Simulation summary

* Li2Sn5 (P4/mbm), (100) surface, 15.3 Å film: RPBE work function 3.6 eV
* (001)-oriented Pt2Mo-type VNi2 surface (Immm), 18.8 Å film: DFT (PBE) work function 4.5 eV
* TiSi, (010) film, about 8 Å thick, with Ta for the outermost Ti: r2SCAN meta-GGA work function 3.9 eV
* Ta2MoCN2 (Amm2), (010) surface, 18.2 Å film: r2SCAN meta-GGA work function 4.5 eV